DFT-PBEsol run on Ni3CrSe2S2 in #35 finished: lowest optical phonon at the zone centre (negative if imaginary) = 82.13 cm⁻¹